Compound; Symmetry; Theory; Magnetic moment [Bohr magnetons per atom]
ordered Ba₀.₅Ca₀.₅S; Pnma, orthorhombic; DFT-r2SCAN; 0.00
RuCaBa₂Sb₃; Cmce, orthorhombic; DFT-r2SCAN; 0.00
FeSrAsO; Pm, monoclinic; DFT-r2SCAN; 0.00
BaFeAs₂O₈; C2/m, monoclinic; r2SCAN+U; 0.00